{"formula": "AuS2Cl", "sg": "C222_1", "case": "+1% uniaxial strain along [100]", "xc": "rev-vdW-DF2", "threshold energy for strong absorption (10 per micrometer) [eV]": 1.296, "R(589 nm) [%]": 48.98, "index of refraction n for 589 nm light": 2.633, "extinction coefficient at 589 nm": 2.728, "index of refraction n for 193 nm light": 1.942, "extinction coefficient at 193 nm": 1.409}
{"formula": "TaCrGe", "sg": "P-62m", "xc": "PET-OMat-S (machine-learned potential)", "bulk elastic modulus [GPa]": 208}
{"formula": "Na2FeSnS4", "sg": "Fmm2", "case": "on the lattice of Ag2FeSnS4", "xc": "LDA", "net magnetic moment μ [Bohr magnetons per atom]": 0.00}
{"formula": "La3AsS3", "sg": "P21/m", "xc": "SOGGA", "volume [A^3/atom]": 27.6}
{"formula": "Ti2Ir2Co2MgGa", "sg": "P-4m2", "xc": "r2SCAN+rVV10", "computed energy band gap [eV]": 0.00}
{"formula": "Zn3Hg5Se4Te4", "sg": "Cm", "xc": "AM05", "computed energy band gap [eV]": 0.00}
{"formula": "V7Ir", "sg": "I4/mmm", "xc": "PBEsol", "remark": "without LO-TO splitting", "highest Γ-point phonon frequency [1/cm]": 318}
{"formula": "ZrTi2NbN4", "sg": "R3m", "xc": "TPSS", "remark": "doubtful: it includes the strain energy of another functional's geometry", "formation enthalpy [eV per atom]": -1.57}